[r²SCAN molecular dynamics] hydrogen-modified silicon (100) (starting surface: clean, p(2×2) asymmetric dimers, amount added: 8.5 atoms/nm²), recoil ejection of H from the surface, T = 0 K, cell area A = 1.18 nm², E_recoil = 3.702 eV, outward and ⊥ surface, outermost H bound to 1 surface Si, single trajectory: PE gain (t = 2.13 fs) = 1.09 eV, PE gain (t = 4.93 fs) = 2.45 eV, PE gain (t = 9.1 fs) = 3.10 eV, PE gain (t = 15.04 fs) = 3.37 eV
[r²SCAN molecular dynamics] hydroxylated monoclinic HfO2(-111), with 2.3 terminal OH and 2.3 bridging OH per nm², after adding 6.1 HF per nm², one impact of a neutral 25 eV Ar atom, perpendicular incidence, aimed 0.1 Å off the highest Hf atom, path 1.56 Å from H (0.9 Å above the top) and 1.62 Å from H (0.8 Å above the top), substrate at 0 K, depths from the host's highest atom, positive downward, negative above (remark: the total energy wasn't well conserved; one trajectory, not a mean): PE gain (t = 42.8 fs) = 5.24 eV, PE gain (t = 58.7 fs) = 6.30 eV, PE gain (t = 96.1 fs) = 12.99 eV, PE gain (t = 160.9 fs) = 14.55 eV, PE gain (t = 282.1 fs) = 11.47 eV, PE gain (t = 362.7 fs) = 11.54 eV